{"formula": "ordered Cd₀.₂Hg₀.₈S₀.₈Se₀.₂", "sg": "R3m", "xc": "Stillinger-Weber (force field)", "shear modulus (Hill average) [GPa]": 25.67, "Young's modulus (Hill average) [GPa]": 68.00, "elastic constant C11 [GPa]": 101.5, "elastic constant C12 [GPa]": 49.19, "elastic constant C13 [GPa]": 43.92, "elastic constant C33 [GPa]": 104.6}
{"formula": "ZnGe₂O₅", "sg": "C2/c", "xc": "DFT (PBEsol)", "shear modulus (Hill average) [GPa]": 62.72, "Young's modulus (Hill average) [GPa]": 166.8, "Poisson's ratio (Hill average)": 0.330, "longitudinal speed of sound in a polycrystal [km/s]": 6.830, "transverse speed of sound in a polycrystal [km/s]": 3.439}